DFT results

Ba3Pd4Bi4 in Immm
functional: r²SCAN+rVV10
bare intraband plasma frequency ħω_p: 3.00 eV
lowest principal unscreened plasma frequency: 2.06 eV
lowest bulk plasmon energy: 10.85 eV
fraction of incident sunlight absorbed by an opaque specimen: 53 %
VLT (10 nm film): 49 %
hyperbolic spectral bandwidth Δ(ħω): 0.25 eV

NaScB14 in Imma
functional: DFT-r2SCAN
electron band mass: 0.37 mₑ

Ti6InSn in Amm2, Mössbauer signal from 119Sn nuclei
functional: DFT-r2SCAN
tin isomer shift referenced to SnO2 or CaSnO3: 1.50 mm/s
quadrupole splitting ΔEQ of Sn: -0.19 mm/s
tin electric field gradient (Vzz): 2.21 ×10²¹ V/m²
EFG asymmetry parameter η at the Sn site: 0.47

Na2BaCeBr8 in P2/m
functional: r²SCAN+rVV10
centre of gravity of the occupied Br 4p states with respect to the top of the valence band: -1.82 eV

Hf4C2BiAs in P-6m2
functional: DFT-r2SCAN
bare plasma frequency ωpl: 4.23 eV
Fermi-surface rms average of vF: 5.47 ×10⁵ m/s
ρ0 × λ: 15.8 ×10⁻¹⁶ Ω m²
lowest Drude plasma frequency: 1.89 eV
maximum plasma frequency: 5.00 eV
ρ × λ (best axis): 11.4 ×10⁻¹⁶ Ω m²

Ca2CeHfP4 in P2/m
functional: DFT-r2SCAN
nearest-neighbour Hf–P distance: 2.67 Å
nearest-neighbour Ce–P distance: 2.80 Å
nearest-neighbour Ca–P distance: 2.87 Å

Ag5TeO4 in C2/m
functional: DFT-r2SCAN
volume-normalized absorption cross section of a small nanosphere in water (400–700 nm): 24 μm²/μm³
volume-normalized absorption cross section of a small nanosphere in water (700–1350 nm): 13 μm²/μm³

KCd(CO3)F in P-6c2
functional: DFT-r2SCAN
K0: 50 GPa

Co5ZnAl2B2 in P4/mbm
functional: DFT-r2SCAN
highest spin moment in any atom-centred sphere: 0.45 Bohr magnetons
average spin splitting within 1 eV below the valence band maximum: 0.023 eV
mean spin-splitting energy over the first 1 eV of the unoccupied bands: 0.033 eV
max. current spin polarization P_max: 20 %
energy change from the most favourable altermagnetic order to the most favourable competing order: 0.2 meV per magnetic atom

Ta4NbSn in C2/m
functional: DFT-r2SCAN
interband ε2 at 0.5 eV: 69
interband ε2 at 0.75 eV: 49
interband ε2 at 1 eV: 42
interband ε2 at 1.25 eV: 35
interband ε2 at 1.5 eV: 29
interband ε2 at 2 eV: 24

zinc hydrogen sulfate (Zn(HSO4)2) in P21/c
functional: DFT-r2SCAN
DOS effective mass md* of the conduction band: 0.56 mₑ
effective DOS Nc (T = 300 K): 1e+19 cm^-3
CB1–CB2 separation: 1.94 eV
hole effective mass mp*: 3.2 mₑ
mdh*: 3.1 mₑ
effective density of states at the valence band edge at 300 K: 1.4e+20 cm^-3

BaAgAs in P63/mmc
functional: r²SCAN + spin-orbit coupling
SOC-corrected r2SCAN band gap: 0.36 eV